Calculated properties

formula & symmetry & system & theory & remark & result \\
\hline
Pt2Ag3 & - & (110)-oriented film, about 9 Å thick ({210} on the underlying cubic axes), with Li for the outermost Ag & GGA-PBEsol & - & density of states N(E) averaged over approximately EF ± 0.2 eV 0.585 states/eV per atom \\
Sc4InGeC2 & P-6m2 & (11-20) surface plane, 4.9 Å film & HSE & - & WF 3.11 eV \\
Be4Si4SbNAs6 & P1 & - & r²SCAN & doubtful: the gap is so narrow that the bands may be inverted & harmonic average of the effective mass of holes over crystal directions 0.244 m0 \\
PtTeCl2 & P21/m & Bi substituting for Pt, 1 in 8 & B3LYP & - & calculated largest energy gap near the Fermi level 1.310 eV; calculated energy gap between occupied and unoccupied states 1.310 eV; total spin magnetic moment of the cell 1 Bohr magnetons; maximum spin magnetic moment on a single atom 0.381 Bohr magnetons \\
YbAuSb & - & (10-10)-oriented film, about 8 Å thick, with Pd for the outermost Au & HSE & doubtful & density of states N(E) averaged over approximately EF ± 0.2 eV 0.574 states/eV per atom \\
RhCo & I41/amd & (100) surface plane, 3.6 Å film & GGA-PBEsol & - & density of states N(E) averaged over approximately EF ± 0.2 eV 1.639 states/eV per atom; spin polarization near EF -31.12 %; maximum spin magnetic moment on a single atom 1.979 Bohr magnetons \\
Sr2AgCuO4 & P4/mmm & - & GGA-PBEsol & - & volume 13.8 A^3/atom \\
PdCuGa & I4mm & (100) surface plane, 4.6 Å film & BEEF-vdW & - & calculated Eg 0.00 eV \\
MAX-phase Ti2GaC & - & (11-20) surface plane, 7.6 Å film & r2SCAN+SOC & - & density of states N(E) averaged over approximately EF ± 0.2 eV 0.726 states/eV per atom \\
TaAs2 & C2/m & - & r2SCAN+D3(BJ) & - & calculated energy gap between occupied and unoccupied states 0.000 eV \\
Y3Sc2InN6 & C2/m & - & HSE & - & calculated minimum vertical band gap 1.711 eV; harmonic average of the effective mass of holes over crystal directions 0.466 m0 \\
CdSnAsSb & Cc & Mg substituting for Cd, 1 in 8 & GGA-PBEsol & - & ΔE_sub -0.58 eV \\
TiGeTe4 & Cmc21 & two-dimensional structure, 2 layers & BEEF-vdW & - & CBM depth below vacuum 4.41 eV \\
In3GaTe3S & Cm & neutral Ga-on-S antisite, 32-atom cell & TM & - & calculated energy gap between occupied and unoccupied states 0.000 eV \\
TaCu2 & P6/mmm & - & GGA-PBEsol & - & θD from elastic constants 372.7 K \\
Ca2Mg3Ir & P63/mmc & (10-10) surface plane, 5.1 Å film & vdW-DF-cx & - & calculated Eg 0.00 eV \\
SrRhZn & Pnma & (110) surface, 7.7 Å film & GGA-PBEsol & - & WF 2.99 eV \\
V3Mo & Cmcm & (010) surface, 12.6 Å film & HSE & doubtful: it includes the strain energy of another functional's geometry & γ_surf 2.83 J/m² \\
MnFe3 & I4/mmm & - & PET-OMat-S (machine-learned potential) & - & bulk modulus K 56 GPa \\
BaYAgSe3 & Cmcm & - & HSE & - & calculated Eg 2.11 eV \\
La2PTe & R-3m & S substituting for Te, 1 in 7 & r²SCAN & - & lattice constant a 4.361 Å; lattice constant c 22.10 Å; average distance from the impurity site to the 6 nearest atoms 3.148 Å; volume change per atom -1.814 % \\
In3GaSb4 & C2 & Sn replacing Sb (site 1 of 2), 1 in 12 & HSE & - & density of states N(E) averaged over approximately EF ± 0.4 eV 0.377 states/eV per atom \\
Fr2WOCl5 & I4mm & S substituting for O, 1 in 4 & MN15-L & - & density of states N(E) averaged over approximately EF ± 0.4 eV 0.313 states/eV per atom \\
Ru2Si & Pnma & (010) surface plane, 4.0 Å film & r²SCAN & - & γ_surf 2.37 J/m² \\